Calculated properties

Calculations on Si in solid solution in molybdenum monophosphide [P-6m2, no. 187] (chemical potentials bounded by the elemental phases or spontaneous vacancy formation, competing compounds not considered) with optB86b-vdW on r²SCAN geometries (remark: the same calculation in r2SCAN missed its lab check) yield an activation energy for P-vacancy-mediated diffusion at equilibrium under Mo-rich conditions, referenced to the most stable site of 3.69 eV and an equilibrium activation energy Q for diffusion via P vacancies in the P-rich limit, measured from its lowest-energy site of 5.06 eV.